Within r²SCAN+SOC, body-centered cubic Sr (geometry optimized at the r²SCAN level) is found to have a mean Fermi velocity v$_{F}$ of 3.92 ×10⁵ m/s.

NaAu2 (space group Fd-3m) (r2SCAN structure) was studied in r²SCAN, where its mean Fermi velocity v$_{F}$ equals 10.5 ×10⁵ m/s.

Within HSE, CsCl-type LaAg (geometry optimized at the r²SCAN level) (remark: the lattice has imaginary phonons at 295 K in one or more functionals) is found to have a mean Fermi velocity v$_{F}$ of 7.47 ×10⁵ m/s.

Within GGA-PBEsol, WAl$_{12}$ (space group Im-3, No. 204) (geometry optimized at the r²SCAN level) is found to have a mean Fermi velocity v$_{F}$ of 5.80 ×10⁵ m/s.

ScRuGe (space group P-62m, No. 189) (geometry optimized at the r²SCAN level) was studied in r²SCAN+SOC, where its mean Fermi velocity v$_{F}$ equals 4.53 ×10⁵ m/s.

Within LAK, Na$_{2}$HgPb (space group Cmcm, No. 63) (r2SCAN-optimized geometry, lattice parameters a > b > c) is found to have a mean Fermi velocity v$_{F}$ of 4.80 ×10⁵ m/s.

HfRuSi (space group P-62m, No. 189) (geometry optimized at the r²SCAN level) was studied in HSE, where its mean Fermi velocity v$_{F}$ equals 6.47 ×10⁵ m/s.

Within LAK, Zr$_{2}$PdH$_{2}$ (space group I4/mmm, No. 139) (geometry optimized at the r²SCAN level) is found to have a mean Fermi velocity v$_{F}$ of 4.53 ×10⁵ m/s.